Calculated properties

SrMg8Ga4 in I4/mmm by DFT-r2SCAN -> quadrupole coupling size (Ga) 15.6 MHz, highest NQR line (Ga) 8.17 MHz